{"formula": "Pbam Pb3O4(100) on P4mm BaTiO3(110)", "xc": "r2SCAN+rVV10 with HSE06 band edges", "valence band step from BaTiO₃ to Pb₃O₄ [eV]": 0.563, "conduction band step from BaTiO₃ to Pb₃O₄ [eV]": -0.979}
{"formula": "tungsten diselenide (0001) [P6₃/mmc] with a magnesium aluminate (111) [Fd3̄m] overlayer", "xc": "r2SCAN+rVV10 with HSE06 band edges", "valence band step from WSe₂ to MgAl₂O₄ [eV]": -0.504, "conduction band step from WSe₂ to MgAl₂O₄ [eV]": 5.35}
{"formula": "zirconia(111) [Fm3̄m] with a boron nitride (0001) [P6₃/mmc] overlayer", "xc": "r2SCAN+rVV10 with HSE06 band edges", "valence band step from ZrO₂ to BN [eV]": 2.03, "conduction band step from ZrO₂ to BN [eV]": 2.55}
{"formula": "beryllium sulfide (100) [F4̄3m] with a manganese telluride (112̄0) [P6₃/mmc] overlayer", "xc": "r2SCAN+rVV10 with HSE06 band edges", "valence band step from BeS to MnTe [eV]": 3.10, "conduction band step from BeS to MnTe [eV]": 0.0908}
{"formula": "Fmmm Rb2P3(111) on Pm-3m BaSnO3(100)", "xc": "r2SCAN+rVV10 with HSE06 band edges", "valence band step from BaSnO₃ to Rb₂P₃ [eV]": 2.48, "conduction band step from BaSnO₃ to Rb₂P₃ [eV]": 1.25}
{"formula": "Pmc21 InGaN2(100) [wurtzite (11-20)] on R-3m NaTmS2(10-14)", "xc": "r2SCAN+rVV10 with HSE06 band edges", "remark": "4f levels left out", "valence band step from NaTmS₂ to InGaN₂ [eV]": 0.660, "conduction band step from NaTmS₂ to InGaN₂ [eV]": -0.913}
{"formula": "silicon carbide (110) [F4̄3m] with a RbHoO₂(101̄4) [R3̄m] overlayer", "xc": "r2SCAN+rVV10 with HSE06 band edges", "remark": "4f levels left out", "valence band step from SiC to RbHoO₂ [eV]": -1.41, "conduction band step from SiC to RbHoO₂ [eV]": 1.43}
{"formula": "silver chloride (100) [Fm3̄m] with an AlInN₂(100) [Pmc2₁] [wurtzite (11-20)] overlayer", "xc": "r2SCAN+rVV10 with HSE06 band edges", "valence band step from AgCl to AlInN₂ [eV]": -0.733, "conduction band step from AgCl to AlInN₂ [eV]": -0.577}
{"formula": "MgAs₄(100) [P4₁2₁2] with a RbSmO₂(101̄4) [R3̄m] overlayer", "xc": "r2SCAN+rVV10 with HSE06 band edges", "remark": "4f levels left out", "valence band step from MgAs₄ to RbSmO₂ [eV]": -1.09, "conduction band step from MgAs₄ to RbSmO₂ [eV]": 2.39}
{"formula": "F-43m TbNiSb(100) on Fm-3m NaCl(100)", "xc": "r2SCAN+rVV10 with HSE06 band edges", "remark": "4f levels left out", "valence band step from NaCl to TbNiSb [eV]": 5.16, "conduction band step from NaCl to TbNiSb [eV]": -1.08}
{"formula": "hafnium oxide (111) [Fm3̄m] with an In₄Sn₃O₁₂(011̄) [P1̄] overlayer", "xc": "r2SCAN+rVV10 with HSE06 band edges", "valence band step from HfO₂ to In₄Sn₃O₁₂ [eV]": -0.562, "conduction band step from HfO₂ to In₄Sn₃O₁₂ [eV]": -3.21}
{"formula": "magnesium fluoride (110) [P4₂/mnm] with a carbon(111) [Fd3̄m] overlayer", "xc": "r2SCAN+rVV10 with HSE06 band edges", "valence band step from MgF₂ to C [eV]": 4.02, "conduction band step from MgF₂ to C [eV]": -0.306}
{"formula": "calcium oxide (100) [Fm3̄m] with a boron nitride (100) [F4̄3m] overlayer, fit 2", "xc": "r2SCAN+rVV10 with HSE06 band edges", "valence band step from CaO to BN [eV]": 1.91, "conduction band step from CaO to BN [eV]": 2.39}
{"formula": "lead sulfide (100) [Fm3̄m] with a barium chloride (100) [Pnma] overlayer", "xc": "r2SCAN+rVV10 with HSE06 band edges", "valence band step from PbS to BaCl₂ [eV]": -3.75, "conduction band step from PbS to BaCl₂ [eV]": 2.06}
{"formula": "gallium phosphide (111)B [F4̄3m] with a PbTi₃O₇(001) [P2₁/m] overlayer, fit 2", "xc": "r2SCAN+rVV10 with HSE06 band edges", "valence band step from GaP to PbTi₃O₇ [eV]": -2.02, "conduction band step from GaP to PbTi₃O₇ [eV]": -0.946}
{"formula": "tin dioxide (100) [P4₂/mnm] with a barium telluride (100) [Fm3̄m] overlayer", "xc": "r2SCAN+rVV10 with HSE06 band edges", "valence band step from SnO₂ to BaTe [eV]": 2.97, "conduction band step from SnO₂ to BaTe [eV]": 2.16}
{"formula": "cadmium selenide (101̄0) [P6₃mc] with a MgSe₂(100) [Pa3̄] overlayer", "xc": "r2SCAN+rVV10 with HSE06 band edges", "valence band step from CdSe to MgSe₂ [eV]": 0.156, "conduction band step from CdSe to MgSe₂ [eV]": 1.36}
{"formula": "P63mc CdS(10-10) on F-43m GaAs(111)B", "xc": "r2SCAN+rVV10 with HSE06 band edges", "valence band step from GaAs to CdS [eV]": -1.01, "conduction band step from GaAs to CdS [eV]": -0.127}
{"formula": "phosphorus(010) [Cmce] with a tricalcium tungstate (010) [P2₁/c] overlayer, fit 2", "xc": "r2SCAN+rVV10 with HSE06 band edges", "valence band step from P to Ca₃WO₆ [eV]": -4.32, "conduction band step from P to Ca₃WO₆ [eV]": -0.0977}
{"formula": "indium antimonide (110) [F4̄3m] with a copper germanium sulfide (010) [Cc] overlayer", "xc": "r2SCAN+rVV10 with HSE06 band edges", "valence band step from InSb to Cu₂GeS₃ [eV]": -0.477, "conduction band step from InSb to Cu₂GeS₃ [eV]": 0.665}
{"formula": "aluminum niobate (110) [C2/m] with a lithium triborate (100) [Pna2₁] overlayer", "xc": "r2SCAN+rVV10 with HSE06 band edges", "valence band step from AlNbO₄ to LiB₃O₅ [eV]": -0.334, "conduction band step from AlNbO₄ to LiB₃O₅ [eV]": 2.97}
{"formula": "potassium arsenide (0001) [P6₃/mmc] with an Al₅C₃N(0001) [P6₃/mmc] overlayer", "xc": "r2SCAN+rVV10 with HSE06 band edges", "valence band step from K₃As to Al₅C₃N [eV]": -1.90, "conduction band step from K₃As to Al₅C₃N [eV]": -0.324}
{"formula": "R-3m SrCN2(01-12) on P63/mmc WSe2(0001), fit 2", "xc": "r2SCAN+rVV10 with HSE06 band edges", "valence band step from WSe₂ to SrCN₂ [eV]": -0.274, "conduction band step from WSe₂ to SrCN₂ [eV]": 2.72}
{"formula": "barium stannate (100) [Pm3̄m] with an Ag₂BaGeS₄(001) [I4̄2m] overlayer", "xc": "r2SCAN+rVV10 with HSE06 band edges", "valence band step from BaSnO₃ to Ag₂BaGeS₄ [eV]": 2.65, "conduction band step from BaSnO₃ to Ag₂BaGeS₄ [eV]": 1.70}
{"formula": "Pbcn MgNb2O6(100) on Cmcm Ta3N5(110)", "xc": "r2SCAN+rVV10 with HSE06 band edges", "valence band step from Ta₃N₅ to MgNb₂O₆ [eV]": -1.91, "conduction band step from Ta₃N₅ to MgNb₂O₆ [eV]": 1.04}
{"formula": "Pmmm KAuO2(010) on F-43m InP(100)", "xc": "r2SCAN+rVV10 with HSE06 band edges", "valence band step from InP to KAuO₂ [eV]": -1.87, "conduction band step from InP to KAuO₂ [eV]": -0.357}
{"formula": "AgLaOS(001) [P4/nmm] with a silicon nitride (101̄0) [P31c] overlayer", "xc": "r2SCAN+rVV10 with HSE06 band edges", "valence band step from AgLaOS to Si₃N₄ [eV]": -0.813, "conduction band step from AgLaOS to Si₃N₄ [eV]": 2.94}
{"formula": "I-42d AgGaSe2(101) on I4/mcm TlSe(100)", "xc": "r2SCAN+rVV10 with HSE06 band edges", "valence band step from TlSe to AgGaSe₂ [eV]": -0.593, "conduction band step from TlSe to AgGaSe₂ [eV]": 0.273}
{"formula": "magnesium oxide (100) [Fm3̄m] with a HgCdTe₂(001) [P4̄m2] [zincblende (100)] overlayer", "xc": "r2SCAN+rVV10 with HSE06 band edges", "valence band step from MgO to HgCdTe₂ [eV]": 1.45, "conduction band step from MgO to HgCdTe₂ [eV]": -4.81}
{"formula": "CaZn₂As₂(101̄1) [P3̄m1] with an indium phosphide (110) [F4̄3m] overlayer, fit 3", "xc": "r2SCAN+rVV10 with HSE06 band edges", "valence band step from CaZn₂As₂ to InP [eV]": -0.864, "conduction band step from CaZn₂As₂ to InP [eV]": -0.695}
{"formula": "P-3m1 La2O2S(0001) on P-3m1 HfS2(0001)", "xc": "r2SCAN+rVV10 with HSE06 band edges", "valence band step from HfS₂ to La₂O₂S [eV]": 1.02, "conduction band step from HfS₂ to La₂O₂S [eV]": 3.26}
{"formula": "lanthanum oxyfluoride (100) [P4/nmm] with a magnesium germanium arsenide (110) [I4̄2d] overlayer", "xc": "r2SCAN+rVV10 with HSE06 band edges", "valence band step from LaOF to MgGeAs₂ [eV]": 3.01, "conduction band step from LaOF to MgGeAs₂ [eV]": -1.87}